{"formula": "Ta3Hf4TiSi8", "sg": "Pmm2", "xc": "r2SCAN", "D(E) averaged from about 0.4 eV below to about 0.4 eV above EF [states/eV per atom]": 0.478}
{"formula": "trigonal InAl₅As₆", "sg": "P3̄m1, No. 164", "case": "neutral F interstitial (Fᵢ), 36-atom host supercell", "xc": "LAK", "D(E) averaged from about 0.4 eV below to about 0.4 eV above EF [states/eV per atom]": 0.168}
{"formula": "monoclinic Mo₂SeTe₃", "sg": "Pm, No. 6", "xc": "r²SCAN+D3(BJ)", "D(E) averaged from about 0.4 eV below to about 0.4 eV above EF [states/eV per atom]": 0.297}
{"formula": "damiaoite (PtIn₂)", "case": "Mg substitutional on In (Mg_In), dopant: Mg, 6.25%", "xc": "PBE", "D(E) averaged from about 0.4 eV below to about 0.4 eV above EF [states/eV per atom]": 0.403}
{"formula": "monoclinic ZrSnSe₄", "sg": "P2/m, No. 10", "case": "In substitutional on Sn (In_Sn), -3% biaxial strain in the (100) plane ({0001} of the parent hexagonal lattice), 1 in 4 substituted", "xc": "optB88-vdW", "remark": "doubtful", "D(E) averaged from about 0.4 eV below to about 0.4 eV above EF [states/eV per atom]": 0.286}
{"formula": "monoclinic W₂MoSi₆", "sg": "C2/m, No. 12", "xc": "r²SCAN+SOC", "D(E) averaged from about 0.4 eV below to about 0.4 eV above EF [states/eV per atom]": 0.098}
{"formula": "TiPtSSe3", "sg": "P3m1", "case": "neutral Se vacancy (site 3 of 3), 24-atom cell", "xc": "PBE+D3(BJ)", "D(E) averaged from about 0.4 eV below to about 0.4 eV above EF [states/eV per atom]": 0.386}
{"formula": "orthorhombic Ba₂ZrTaO₆", "sg": "Cmmm, No. 65", "case": "Sr substitutional on Ba (Sr_Ba), 1 of 6 replaced", "xc": "r2SCAN", "D(E) averaged from about 0.4 eV below to about 0.4 eV above EF [states/eV per atom]": 0.192}